DFT results

MgO (#225), cobalt dopant on a magnesium site (CoMg), 1×10^20 uncharged defects per cm³, each with 3 unpaired electrons
functional: r2SCAN + T-matrix and Boltzmann transport
remark: this method missed its lab check; leaves out scattering by the defect's spin or reorientation
mean inverse phonon lifetime at 2 THz from defect-induced force-constant changes alone: 0.019 ns⁻¹
mean inverse phonon lifetime at 3 THz from defect-induced force-constant changes alone: 0.093 ns⁻¹
mean inverse phonon lifetime at 4 THz from defect-induced force-constant changes alone: 0.29 ns⁻¹
mean inverse phonon lifetime at 6 THz from defect-induced force-constant changes alone: 1.4 ns⁻¹
mean inverse phonon lifetime at 8 THz from defect-induced force-constant changes alone: 6.3 ns⁻¹
mean inverse phonon lifetime at 12 THz from defect-induced force-constant changes alone: 18 ns⁻¹

reaction BClBr2(g) + e⁻ → BClBr⁻(g) + Br(g)
functional: CCSD(T)//ωB97X-D3(BJ)
remark: not checked against measurements
thermodynamic energy threshold E_thr at 0 K: 2.62 eV

CCCCC* dissociation to CCC* + C2* on NbSi2(10-12)-Si
functional: RPBE//rev-vdW-DF2
remark: not checked against measurements; the surface itself rearranges
reaction energy with each species adsorbed separately: -0.30 eV

elementary step TiF2* → TiF* + F* at the Si/Ti-terminated (0001) surface of Ti5Si3
functional: RPBE//rev-vdW-DF2
remark: its magnetic state may differ from rev-vdW-DF2's; the program warned about an electronic state
activation energy from the adsorbed reactant: 0.62 eV

substitutional N at the O site in a-InGaZnO with In:Ga:Zn = 3:1:2, site: O, original bonds: O–In 2.03 Å, O–In 2.05 Å, O–In 2.08 Å
functional: HSE06
remark: a learned potential made the glass; not checked against measurements, and a related check on crystals missed; a single hole may be bound too weakly; one site in one model
effective U of the defect: 1.51 eV

tetragonal polymorph of Hf0.5Zr0.5O2 (P42/nmc) with cerium replacing 3.12% of the host cations, cell and ions relaxed to zero stress, single Zr16Hf15CeO64 SQS cell
functional: r2SCAN+rVV10
effective CN of Ce: 7.6
mean bond length around Ce: 2.288 angstrom
effective CN of Hf: 6.6
mean bond length around Hf: 2.140 angstrom
effective CN of Zr: 6.7
mean bond length around Zr: 2.156 angstrom

methyl-functionalized amorphous SiO2 (model of SiOCH) with 2.8 Si-CH3/nm² and 1.4 OH/nm², reaction O-[C3H9Si]* + Ir(acac)3 → O-Ir(acac)2* + [C3H9Si]acac (Ir(acac)3 = tris(acetylacetonato)iridium) at a full inhibitor layer of (dimethylamino)trimethylsilane (bound by SiMe3(NMe2) + H* → SiC3H9* + C2H7N; 0.7 per nm²), surface cell area 1.45 nm², p = 10 Pa
functional: transition-state theory on rev-vdW-DF2//r2SCAN+rVV10
remark: not checked against measurements; crowded by its periodic images; from a constrained structure, not a true saddle; one patch of a glass that a learned potential made; the final products' energy is unknown; the slab may have a lower form; with estimated vibrations
log10(r_net / s⁻¹) per site at 150 °C, competing reactions neglected: -45.7
log10(r_net / s⁻¹) per site at 250 °C, competing reactions neglected: -37.9
log10(r_net / s⁻¹) per site at 350 °C, competing reactions neglected: -32.5

freestanding (011)-oriented monoclinic HfO2 (P21/c) thin film with a thickness of 8 cation layers, clean surface, 2×1 supercell
functional: r2SCAN+rVV10
remark: not checked against measurements
average bond length d_avg of surface O coordinated to 2 metal atoms: 1.97 angstrom
average net atomic charge (Bader) of surface oxygen with 2 cation neighbors: -1.22 e
average bond length d_avg of surface O coordinated to 3 metal atoms: 2.11 angstrom
average net atomic charge (Bader) of surface oxygen with 3 cation neighbors: -1.32 e

gaseous Pd(allyl)(OH)⁺, doublet, cation of: (allyl)(hydroxo)palladium
functional: ωB97X-D3(BJ)
ZPE: 2.315 eV

Ga–Se pair (neutral atoms, isolated), lowest-energy spin-unrestricted solution found
functional: scalar-relativistic r2SCAN
net unpaired electron count at an internuclear distance of 0.6 Å: 1
net unpaired electron count at an internuclear distance of 0.7 Å: 1
net unpaired electron count at an internuclear distance of 0.8 Å: 1
net unpaired electron count at an internuclear distance of 0.9 Å: 1
net unpaired electron count at an internuclear distance of 1 Å: 1
net unpaired electron count at an internuclear distance of 1.1 Å: 1

HF + SiHF(OH)2 → SiF2(OH)2 + H2 (in water), solutes in molecular (undissociated) form, 1 M in pure water, implicit solvation only
functional: LC-ωPBE-D3(BJ)/SMD//B3LYP-D4
remark: checked against only a few measurements; the continuum hydrates HF too weakly
Δ_rG(25 °C): -110.0 kJ/mol

one N2 molecule on free-standing monolayer h-BN with a ten-atom hole (two fused rings) whose 8 rim atoms each carry one H, the relaxed defect's two sides differ, and one is called the upper, in its physisorption well on the way out below
functional: r2SCAN+rVV10
max. atomic displacement (sheet): 0.38 angstrom
total spin moment M_s: 0.00 μB